Crystal, Symmetry, Case, Theory, Remark, Result
"Si(100)-(2×1), with one OH and one H on each dimer, and every OH on the same side of the row", -, "recoil ejection of H from the surface, kick along the outward normal to the H atom, which has 1 H-O bond to the surface and is outermost, 1.18 nm² cell at 0 K", r²SCAN molecular dynamics, "this method missed its lab check on differences between elements' cohesive energies; from the kinematics of one elastic head-on hit from behind, so not a sputtering threshold", E_min for He ions to deliver the threshold recoil 8.31 eV; E_min for Ne ions to deliver the threshold recoil 29.5 eV; E_min for Ar ions to deliver the threshold recoil 55.6 eV; E_min for Kr ions to deliver the threshold recoil 114 eV; E_min for Xe ions to deliver the threshold recoil 177 eV; threshold electron energy for knock-on ejection 2.45 keV
the gas-phase dissociative electron attachment e⁻ + SiMe3Cl → SiMe2Cl⁻ + CH3, -, -, CCSD(T)//ωB97X-D3(BJ), not checked against measurements, thermochemical threshold at 0 K 2.40 eV
"fluorinated (0001)-oriented alpha-phase Al₂O₃, fluorine areal density 15.3×10¹⁴ cm⁻²", -, "ligand transfer F* + AlCl(CH3)2 → Cl* + AlF(CH3)2, which hands Cl to a top Al atom (originally bonded to 3 O and 3 F; already with 1 Cl in place of as many F), 1.37 nm² slab cell", r²SCAN+rVV10, not checked against measurements; a surface atom is also pulled from its site, "energy of reaction from the isolated reactants to the adsorbed products, without desorption 0.54 eV"
unsupported (110) nanosheet comprising 6 cationic layers of t-Hf₀.₅Zr₀.₅O₂ (P42/nmc), -, "indexed with a = 3.6 Å, b = 3.6 Å, c = 5.2 Å, alternating Hf/Zr layers, coverage of 1 HF per 26 Å² surface cell on each side", r²SCAN+rVV10, not checked against measurements; it may have no barrier to the lower form; sensitive to the arrangement of H; only metastable; the k-mesh can miss a band edge, energy from the valence band maximum to the vacuum level (average of both surfaces) 7.74 eV; electron affinity χ (two-surface average) 3.46 eV; calculated energy band gap (counting any surface states) 4.27 eV
a-Al₂O₃ on (2̄01)-oriented β-Ga₂O₃, -, "O vacancy (charge +2; 5.4 Å into the amorphous Al2O3 from the interface; nearest its centre are Al at 2.5 Å, O at 2.6 Å and O at 2.6 Å) in a stack", PBEsol on HSE06 geometries, atoms' shifts narrowly missed their lab check; one small model of the interface; the glass has partly ordered; includes a wider rearrangement of the stack; atoms move off their sites, "initial-state contribution to the defect-induced Al 2p binding-energy shift of an atom 2.5 Å from the defect's center 0.44 eV; initial-state O 1s core-level shift (CLS) in binding energy due to the defect for a single atom at 2.6 Å from its centre (lower in value of 2 inequivalent sites there) 0.27 eV; defect-induced chemical shift of the oxygen 1s binding energy (initial state, one atom, higher-valued of 2 environments at 2.6 Å from the defect centre) 0.50 eV; initial-state contribution to the defect-induced O 1s binding-energy shift of an atom 2.8 Å from the defect's center 0.41 eV; initial-state contribution to the defect-induced Al 2p binding-energy shift of an atom 2.8 Å from the defect's center 0.02 eV; initial-state contribution to the defect-induced O 1s binding-energy shift of an atom 2.9 Å from the defect's center 0.21 eV"
"a single Al adatom at a B step (with a triangular microfacet), with In in every second site of its edge, of Al(111)", -, -, RPBE, "the adatom is metastable, as it's lower once it enters or rearranges the surface; the added element's arrangement is assumed", energy at the lower step edge relative to the terrace -0.449 eV
amorphous SiO2 with 4.1 OH per nm², -, "band of the bend of CH bonded to two C (the 4th highest in wavenumber of 6 such; 2 modes per cell) at the reacting site after the step O-H* + SiPh(OMe)3 → O-SiPh(OMe)2* + MeOH, 1.5 nm² cell", rev-vdW-DF2, "such values missed their lab check in r2SCAN+rVV10; one small patch, and a learned potential made the glass; the product may have lower forms", intensity-weighted band centre (harmonic) 991 cm^-1
Zr on Mo's site beside an adatom of H in free-standing monolayer 2H-MoS2, -, -, HSE06 hybrid DFT, "the same atoms are lower as another defect; such sites, shapes and spins missed their lab check", "Zr–S bond length to the nearest neighbor (q = 0) 2.48 Å; Zr Bader charge, charge state 0 1.90 e; H–S bond length to the nearest neighbor (q = 0) 1.35 Å; height of hydrogen above the surface atomic plane of the 2D layer (charge state 0) 1.27 Å; H Bader charge, charge state 0 0.08 e; total spin magnetization for charge state -1 0.0 μ_B"
monoclinic ordered In₀.₁₂₅Al₀.₈₇₅N, "Cm, #8", "Cd incorporated on the Al sublattice, ordered alloy, Wyckoff position 2a, coordinated by 4 N at an average distance of 1.91 Å", HSE06 hybrid DFT, the host's gap may be too narrow; not checked against measurements, (0/-) acceptor level above the valence band 0.91 eV; (0/-) acceptor level below the conduction band 3.64 eV
NiSi, Pnma, "free-standing 0.51 nm thick (100) film, 8 atomic layers, both faces Si-terminated and cut 0.87 Å above the next Ni layer", r2SCAN meta-GGA, this method missed its lab check on elements' work functions, electron work function 4.97 eV
one Sc atom on free-standing pristine monolayer GaS, -, -, r²SCAN+rVV10, "not checked against measurements; a trap on the path costs more to leave; the highest hop lies on one face, not in the crossing", "permeation barrier across the sheet, referenced to the landing site 0.14 eV"
the aqueous cleavage of the Si-Ge bond of Si(GeH3)2(OH)-GeH3 (a cluster model of SiGe) by F⁻, -, "3 further explicit waters, etchant at 1 mol/L, associative path", ωB97M-V/SMD//B3LYP-D4, "this method missed its lab check; no saddle was found, so a constrained structure stands in for it", Gibbs energy of the Si–Ge cleavage transition state (TS2) at 25 °C measured from the reactants at infinite separation 39.8 kJ/mol